Computed values

r2SCAN gives the point defect v_Cu^× (site 1 of 5) in Cu10HfY (Pmmm, #47) (24-atom cell, from the pure elements) a formation energy of 0.94 eV.
r2SCAN gives the point defect v_Sb^× (next to 1 Al, 1 Ga and 2 In) in AlGaInSb3 (Cm, #8) (36-atom cell, from the pure elements) (remark: doubtful) a formation energy of 2.73 eV.
PBEsol gives the point defect Al_Ni^× (next to 3 Al, 3 Ni and 6 Pt) in Al2Ni3Pt4 (C2/m, #12) (36-atom cell, from the pure elements) a formation energy of -1.50 eV.
HSE06 predicts that the point defect Pb_Ti^× in Ti2PbBaO6 (Amm2, #38) (30-atom cell, from the pure elements) (remark: doubtful: it includes the strain energy of another functional's geometry) has a formation energy of 8.37 eV.
r2SCAN predicts that the point defect As_P^× (site 1 of 3) in ordered NbAs0.25P0.75 (Pc, #7) (32-atom cell, from the pure elements) has a formation energy of 0.70 eV.
r²SCAN+D3(BJ)-ATM predicts that the point defect v_Ag^× (site 1 of 2) in AgH2SO5 (P-1, #2) (36-atom cell, from the pure elements) has a formation energy of 1.58 eV.
r2SCAN gives the point defect As_P^× in Hf4Sb2AsP (P-3m1, #164) (32-atom cell, from the pure elements) a formation energy of 0.68 eV.
PBEsol gives the point defect v_P^× (next to 4 Ga) in AlGa4P2As3 (P1, #1) (30-atom cell, from the pure elements) a formation energy of 3.22 eV.
PBEsol gives the point defect v_Fe^× in IrFe3 (R-3m, #166) (32-atom cell, Fe-rich) a formation energy of 1.99 eV.
PBEsol gives the point defect v_Co^× (13-fold site) in Co5Fe12Ce2 (R-3m, #166) (38-atom cell, from the pure elements) (remark: doubtful) a formation energy of 2.26 eV.
TM predicts that the point defect v_Ir^× in IrCaNaH6 (F-43m, #216) (72-atom cell, from the pure elements) (remark: doubtful: it includes the strain energy of another functional's geometry) has a formation energy of 8.57 eV.
MACE-MPA-0 (machine-learned potential) gives the point defect Va_V^× (site 1 of 2) in Mo5V4 (C2/m, #12) (36-atom cell, V-rich) a formation energy of 3.41 eV.
vdW-DF2 gives the point defect Ga_i^× in GaBAs2 (I-42d, #122) (64-atom cell, from the pure elements) (remark: doubtful: it includes the strain energy of another functional's geometry) a formation energy of 6.00 eV.
HSE06 gives the point defect v_Se^× (site 2 of 4) in a sheet of ordered In0.25Ga0.75Se (32-atom cell, from the pure elements) (remark: doubtful: it includes the strain energy of another functional's geometry) a formation energy of 3.27 eV.
PBEsol gives a neutral Pd-on-Sc antisite in ScPd4CuGa2 (P4/mmm) (32-atom cell, from the pure elements) a formation energy of 1.34 eV.
PBEsol predicts that the point defect Sb_i^× in Bi2Y6Sb3Te (C2/m, #12) (36-atom cell, from the pure elements) has a formation energy of 3.57 eV.